First-principles data

Formula & Symmetry & Case & Method & Phonon-limited resistivity at 77 K by Ziman's formula in r2SCAN, with any correction for spin-orbit coupling [μΩ cm] \\
\hline
Ta5W4B2 & Cmmm & spin-orbit: if heavy & the Boltzmann equation for a metal (r²SCAN, scaled by Ziman's formula, with PBEsol's spin-orbit correction) & 1.21 \\
YSn$_2$ & Cmcm, orthorhombic & spin-orbit: if heavy & the Boltzmann equation for a metal (r²SCAN, scaled by Ziman's formula, with PBEsol's spin-orbit correction) & 4.41 \\
W$_2$RhPt$_3$ & Pmm2, orthorhombic & spin-orbit: if heavy & the Boltzmann equation for a metal (r²SCAN, scaled by Ziman's formula, with PBEsol's spin-orbit correction) & 2.26 \\
Rh$_3$Sn$_2$Ge & P$\bar{6}$2m, hexagonal & spin-orbit: if heavy & the Boltzmann equation for a metal (r²SCAN, scaled by Ziman's formula, with PBEsol's spin-orbit correction) & 1.09 \\
moncheite (platinum ditelluride) & - & spin-orbit: if heavy & the Boltzmann equation for a metal (r²SCAN, scaled by Ziman's formula, with PBEsol's spin-orbit correction) & 7.35 \\
Ir4Zn3Al & Im-3m & spin-orbit: if heavy & the Boltzmann equation for a metal (r²SCAN, scaled by Ziman's formula, with PBEsol's spin-orbit correction) & 1.36 \\
Pt$_2$Ag$_5$H$_4$ & Cmmm, orthorhombic & spin-orbit: if heavy & the Boltzmann equation for a metal (r²SCAN, scaled by Ziman's formula, with PBEsol's spin-orbit correction) & 1.09 \\
Hf$_4$GaSnC$_2$ & P$\bar{6}$m2, hexagonal & spin-orbit: if heavy & the Boltzmann equation for a metal (r²SCAN, scaled by Ziman's formula, with PBEsol's spin-orbit correction) & 3.00 \\
Sc$_5$AsTe$_5$ & C2/m, monoclinic & - & the Boltzmann equation for a metal (r²SCAN, scaled by Ziman's formula, with PBEsol's spin-orbit correction) & 6.37 \\
Ti$_2$TlC MAX phase & - & spin-orbit: if heavy & the Boltzmann equation for a metal (r²SCAN, scaled by Ziman's formula, with PBEsol's spin-orbit correction) & 1.35 \\
TaNbC & P3m1 & spin-orbit: if heavy & the Boltzmann equation for a metal (r²SCAN, scaled by Ziman's formula, with PBEsol's spin-orbit correction) & 2.72 \\
Mg$_2$TaN$_2$ & P6$_3$/mmc, hexagonal & spin-orbit: if heavy & the Boltzmann equation for a metal (r²SCAN, scaled by Ziman's formula, with PBEsol's spin-orbit correction) & 1.63 \\
Ir$_3$Zn$_2$Al & P$\bar{3}$m1, trigonal & spin-orbit: if heavy & the Boltzmann equation for a metal (r²SCAN, scaled by Ziman's formula, with PBEsol's spin-orbit correction) & 1.10 \\
BaTi$_2$Ge$_2$Te$_3$ & Cmcm, orthorhombic & spin-orbit: if heavy & the Boltzmann equation for a metal (r²SCAN, scaled by Ziman's formula, with PBEsol's spin-orbit correction) & 4.04 \\
kotulskite (PdTe) & P63/mmc & - & the Boltzmann equation for a metal (r²SCAN, scaled by Ziman's formula, with PBEsol's spin-orbit correction) & 7.32 \\
HfTi$_2$N & Cmmm, orthorhombic & spin-orbit: if heavy & the Boltzmann equation for a metal (r²SCAN, scaled by Ziman's formula, with PBEsol's spin-orbit correction) & 2.43 \\
HfAlB$_4$ & P6/mmm, hexagonal & spin-orbit: if heavy & the Boltzmann equation for a metal (r²SCAN, scaled by Ziman's formula, with PBEsol's spin-orbit correction) & 0.79 \\
HfTiCuGa$_2$Al$_3$ & Pmm2, orthorhombic & spin-orbit: if heavy & the Boltzmann equation for a metal (r²SCAN, scaled by Ziman's formula, with PBEsol's spin-orbit correction) & 1.19 \\
Pd$_3$TeSe$_3$ & R3m, rhombohedral & spin-orbit: if heavy & the Boltzmann equation for a metal (r²SCAN, scaled by Ziman's formula, with PBEsol's spin-orbit correction) & 4.52 \\
CsIn$_2$SbAs & Pmmn, orthorhombic & spin-orbit: if heavy & the Boltzmann equation for a metal (r²SCAN, scaled by Ziman's formula, with PBEsol's spin-orbit correction) & 10.86 \\
Hf2CN & P4/mmm & - & the Boltzmann equation for a metal (r²SCAN, scaled by Ziman's formula, with PBEsol's spin-orbit correction) & 1.33 \\
Y$_3$Sb$_2$Te & Immm, orthorhombic & spin-orbit: if heavy & the Boltzmann equation for a metal (r²SCAN, scaled by Ziman's formula, with PBEsol's spin-orbit correction) & 3.45 \\
ZrTaC2 & R-3m & - & the Boltzmann equation for a metal (r²SCAN, scaled by Ziman's formula, with PBEsol's spin-orbit correction) & 1.94 \\
HfZr$_2$Pd$_3$Pt$_6$ & P4/mmm, tetragonal & spin-orbit: if heavy & the Boltzmann equation for a metal (r²SCAN, scaled by Ziman's formula, with PBEsol's spin-orbit correction) & 2.63 \\
Ag$_2$Au$_3$ & P4/m, tetragonal & - & the Boltzmann equation for a metal (r²SCAN, scaled by Ziman's formula, with PBEsol's spin-orbit correction) & 0.87 \\
MgRhTe & F$\bar{4}$3m, cubic & spin-orbit: if heavy & the Boltzmann equation for a metal (r²SCAN, scaled by Ziman's formula, with PBEsol's spin-orbit correction) & 4.25 \\
TaMo & Imma, orthorhombic & - & the Boltzmann equation for a metal (r²SCAN, scaled by Ziman's formula, with PBEsol's spin-orbit correction) & 0.99 \\
ordered Hf$_2$In$_{0.5}$Ga$_{0.5}$C & R3m, rhombohedral & - & the Boltzmann equation for a metal (r²SCAN, scaled by Ziman's formula, with PBEsol's spin-orbit correction) & 22.97 \\
Ti₂AuN MAX phase & - & - & the Boltzmann equation for a metal (r²SCAN, scaled by Ziman's formula, with PBEsol's spin-orbit correction) & 4.10 \\
HfTiMoC$_3$ & R$\bar{3}$m, rhombohedral & spin-orbit: if heavy & the Boltzmann equation for a metal (r²SCAN, scaled by Ziman's formula, with PBEsol's spin-orbit correction) & 7.12 \\
La$_3$Bi$_2$Te & Immm, orthorhombic & spin-orbit: if heavy & the Boltzmann equation for a metal (r²SCAN, scaled by Ziman's formula, with PBEsol's spin-orbit correction) & 6.03 \\
La$_2$BiTe$_3$ & P$\bar{4}$m2, tetragonal & spin-orbit: if heavy & the Boltzmann equation for a metal (r²SCAN, scaled by Ziman's formula, with PBEsol's spin-orbit correction) & 7.40 \\